a (100) superlattice of rutile TiO2 and GeO2, 1 and 3 cation planes in turn, stress-free, space group P2/m; LDA (remark: not checked against measurements); theoretical band gap 1.4 eV
antipolar orthorhombic (Pbca) Hf₀.₅Zr₀.₅O₂ doped with 3.12 cat.% Ca, charge-compensated by oxygen vacancies on 1.56% of the O sites, Zr₁₆Hf₁₅CaO₆₃ SQS supercell, one configuration, matched to the polar phase's (001) plane at -3% biaxial strain, own lowest-energy orientation; r2SCAN (remark: not checked against measurements); theoretical band gap (counting any defect levels) 4.4 eV
antipolar orthorhombic (Pbca) HfO2 with Al on 12.5% of the cation sites and compensating vacancies on 3.12% of the O sites, with the dopants clustered on neighbouring sites, relaxed lattice, Hf₂₈Al₄O₆₂ simulation cell; HSE06 on r2SCAN+rVV10 geometries (remark: not checked against measurements); theoretical band gap (counting any defect levels) 5.6 eV
perovskite modification of SrTiO₃, (001) film clamped to the lattice of SrNbO3, space group Ima2; DD-PBE0 on r2SCAN+rVV10 geometries (remark: not checked against measurements); theoretical band gap 4.0 eV
wurtzite GaN alloyed with Zn and Si at 8.33% and 8.33% of the cation sites, respectively, σ = 0, single SQS configuration, Ga₄₀Zn₄Si₄N₄₈; r2SCAN (remark: the same calculation in HSE06 missed its lab check); theoretical band gap (counting any defect levels) 2.0 eV
AlN with 8.33% cation-site In doping in the layered-hexagonal (h-BN-type) phase, layers held planar, epitaxial constraint: wurtzite-phase (0001), biaxial strain -3%, single quasirandom configuration, Al₄₄In₄N₄₈; HSE06 on r2SCAN+rVV10 geometries (remark: this method missed its lab check); theoretical band gap (counting any defect levels) 4.0 eV
w-AlN:Lu with Lu at 33.3% of cation sites, stress-free, one Al₃₂Lu₁₆N₄₈ SQS, most favourable unconstrained ferroelectric reversal path identified in a cell of 48 f.u.; HSE06 on r2SCAN+rVV10 geometries; theoretical band gap (at the transition state) 4.0 eV
rutile TiO₂–SiO₂ with (101) superlattice ordering, periodic 2/1 stack of cation planes, vanishing stress tensor, sp. gr. P21/c; HSE06 on r2SCAN+rVV10 geometries (remark: not checked against measurements); theoretical band gap 3.6 eV
perovskite CaTiO3 with 7 Hf for Ti in 8 formula units, one quasi-random cell, stress-free, space group P-1; LDA (remark: not checked against measurements); theoretical band gap 3.3 eV
ZrO₂ (polar orthorhombic Pca2₁) doped with La on 6.25% of the cation sublattice and charge-balanced by vacancies on 1.56% of O sites, fully relaxed, one Zr₃₀La₂O₆₃ SQS, uniform shift-across (SA) switching path through Pbcm, O passing through the cation planes; HSE06 on r2SCAN+rVV10 geometries; theoretical band gap (at the transition state) 4.8 eV
planar-constrained hexagonal h-AlN with 25% of the cations replaced by Mg and 25% by Si, σ = 0, single SQS configuration, Al₂₄Mg₁₂Si₁₂N₄₈; HSE06 on r2SCAN+rVV10 geometries (remark: this method missed its lab check); theoretical band gap (counting any defect levels) 3.4 eV
R3c LiTaO₃ with a 180° domain wall on (101̄0), the X wall; r2SCAN+rVV10 (remark: not checked against measurements); theoretical band gap (of a single domain, on the supercell's k-mesh) 4.4 eV; theoretical band gap (with the walls, on the supercell's k-mesh) 4.0 eV; valence band edge relative to a single domain's 0.04 eV; conduction band edge relative to a single domain's -0.35 eV